Computed values

[rev-vdW-DF2] Hf(N(CH3)2)Cp adsorbed on Hf/N-terminated HfN(100) (remark: the program warned about an electronic state): shortest bond from adsorbate Hf to surface N = 2.12 Å, shortest bond from adsorbate Hf to surface Hf = 3.10 Å, shortest bond from adsorbate N to surface Hf = 2.33 Å, shortest bond from adsorbate C to surface Hf = 2.82 Å, Hf-N bond length within the adsorbate = 2.22 Å, C-N bond length within the adsorbate = 1.47 Å